DFT results

- aluminum nitride, molybdenum-for-aluminum substitution, charge +1, spin 1, about C3v symmetry: HSE06 net spin on all the Al atoms 0.12 electrons, net spin on all the Mo atoms 1.56 electrons, net spin on all the N atoms 0.32 electrons
- corundum (alumina), chlorine-hafnium pair (Cl_O–Hf_Al), charge +1, spin 1/2, about C1 symmetry: DD-PBE0 on HSE06 geometries net spin on all the Al atoms 0.05 electrons, net spin on all the Cl atoms 0.06 electrons, net spin on all the Hf atoms 0.64 electrons, net spin on all the O atoms 0.26 electrons